DFT results

Crystal & System & Functional & Remark & Shortest Al-N distance from the solute [Å] & Shortest Al-Si distance from the solute [Å] & q$_{Bader}$ of the Al solute [e] & Al solute Voronoi volume [Å3] \\
\hline
Al on the Mo site at the coincidence interface between tetragonal MoSi$_{2}$(110) and N-terminated TiN(111) & most stable site, one solute atom per 0.71 nm², matched at 4:9 surface cells, rotated by 0.1°, TiN strained by 0.9% and 0.6% & r2SCAN & an idealized interface, with no sites tried inside the TiN & 1.99 & 2.46 & 2.30 & 12.8 \\